We ran HSE on Ga on As's site in CuAu-I ordered InGaAs2 [P-4m2] (an ordered alloy, in its lowest form at each charge) (remark: not checked against measurements) and found that its min eig(Pij), elastic dipole tensor, q = -1, EF − E_VBM = 0 (positive for expansion) is -3.8 eV, its middle of the three eigenvalues of the elastic dipole P, charge state q = -1, Fermi level pinned at the VBM, P > 0 for expansion is 3.4 eV and its largest eigenvalue of the defect force-dipole tensor at charge -1, with the Fermi level at the valence band edge (positive when the defect expands the lattice) is 5.6 eV.
When a Zn atom (bonded to 4 O; 2.93 Å from the defect) at interstitial H (charge +1; as a hydroxyl; nearest metals Zn at 2.4 Å, In at 2.4 Å, Zn at 2.6 Å, Ga at 2.7 Å and Zn at 2.9 Å) in amorphous In-Ga-Zn oxide (In:Ga:Zn = 2:2:1) is calculated with HSE06 on r2SCAN geometries (remark: such values missed their lab check; a learned potential made the glass), the zinc-67 quadrupolar coupling C_Q is -15.6 MHz.
When the reaction N-H* + Hf(NMe2)4 → N-Hf(NMe2)3* + HNMe2 (first ligand exchange) on β-Si₃N₄ (10-10) surface with NH₂ and NH densities of 4.5 and 4.5 nm⁻², respectively (1.32 nm² supercell) is calculated with transition-state theory on ωB97M-V//r2SCAN+rVV10 (remark: r2SCAN+rVV10 missed its lab check on barriers), the log10 of the surface reaction rate constant in s⁻¹, starting from the adsorbed state, at 100 °C is 8.3, the log10 of the surface reaction rate constant in s⁻¹, starting from the adsorbed state, at 200 °C is 9.3, the log10 of the surface reaction rate constant in s⁻¹, starting from the adsorbed state, at 300 °C is 9.9 and the log10 of the surface reaction rate constant in s⁻¹, starting from the adsorbed state, at 400 °C is 10.3.
When heavily tantalum-doped SnO₂ (P42/mnm) with 3.12% tin-site substitution (8.6×10²⁰ cm⁻³) (neutral dopants in a periodic supercell, undoped r2SCAN lattice parameters, without SOC) is calculated with LAK on r2SCAN geometries (remark: the same calculation in HSE06 missed its lab check; the Fermi level is uncertain), the Fermi level position with respect to the valence band edge (EF − Ev) is 3.311 eV and the increase in the optical absorption threshold energy is 1.283 eV.
When an O atom (bonded to 1 In, 1 Ga and 1 Zn at 1.82 to 2.05 Å) in low-density non-crystalline InGaZnO₄ (mass density 5.24 g/cm³) (no defects, quench #8) is calculated with LAK on r2SCAN geometries (remark: such values missed their lab check; a learned potential made the glass), the ¹⁷O QCC (C_Q) is 5.39 MHz.
When the reaction [C6H6N]* + WCl5 → Cl* + [C6H6N]WCl4 at a full inhibitor layer of aniline (bound by aniline → C6H6N* + ½ H2; 4.5 per nm²) on clean TiN(100) surface (surface cell area 1.78 nm²) is calculated with rev-vdW-DF2//r2SCAN+rVV10 (remark: not checked against measurements; in the adsorbed product the ligand only bridges to the surface), the reaction energy before product desorption, relative to the separated reactants is -1.40 eV.
We ran PBEsol + dilute-defect thermodynamics on interstitial Si in Pt2Si [I4/mmm] (in an open site, not as a dumbbell, lowest such form found) (remark: not checked against measurements) and found that its apparent activation energy of defect formation at 300 °C in the perfectly stoichiometric compound is 2.73 eV, its apparent defect formation energy at 300 °C, 0.2 at.% excess Pt is 4.02 eV and its apparent defect formation energy at 300 °C, 0.2 at.% excess Si is 0.89 eV.
When the reaction CO* → C* + O* on Si-terminated tetragonal WSi2(112) is calculated with rev-vdW-DF2 (remark: the surface itself rearranges), the stretched C-O bond length in the TS geometry (bond breaking) is 1.80 Å, the imaginary frequency of the transition state (magnitude, rigid slab) is 442 cm-1, the net charge on the adsorbate at the saddle point (Bader partitioning) is -2.66 e and the ZPE correction to Ea,fwd is -0.06 eV.
When N2 adsorbed on Al-terminated γ-TiAl(110) is calculated with detailed balance with unit sticking on r2SCAN+rVV10//rev-vdW-DF2 (remark: the same calculation in rev-vdW-DF2 missed its lab check on binding energies; the slab's lower magnetic state isn't used), the desorption rate constant at 200 °C, log10(k/s⁻¹) is 3.8, the desorption rate constant at 300 °C, log10(k/s⁻¹) is 6.1 and the desorption rate constant at 400 °C, log10(k/s⁻¹) is 7.6.
We ran HSE06 on r2SCAN geometries on Cd-doped GaAs (F-43m, 8.1×10²⁰ cm⁻³, 3.7% of Ga sites substituted) (neutral dopants in a periodic supercell, undoped r2SCAN lattice parameters, without SOC) (remark: not checked against measurements) and found that its zone-folding-corrected Fermi velocity ratio vF(doped)/vF(undoped band) is 0.98, its band-unfolding weight on the Fermi surface is 84 %, its site-projected band weight on Cd (Fermi surface) is 4.8 % and its pre-doping band weight on the replaced atom at EF is 1.0 %.
We ran r²SCAN on a Be-on-Hf substitution in monoclinic HfO₂ (total magnetization (μB): 0 for q = 0, 1 for q = -1, metastable minimum for q = -1) (remark: it has rearranged away from the named sites; the same atoms are lower as another defect; one charge is never the lowest (negative U)) and found that its offset ΔQ of the potential energy curve minima for charge states 0 and -1 is 5.97 amu^½ Å and its largest single-atom relaxation between charge states 0 and -1 is 0.90 Å.
We ran r2SCAN-D4//ωB97X-D3(BJ) on the gas-phase dissociative ionization e⁻ + MgCl(NEt2) → Mg(NEt2) + Cl⁺ + 2 e⁻ (remark: not checked against measurements) and found that its 0 K thermochemical threshold energy is 17.88 eV.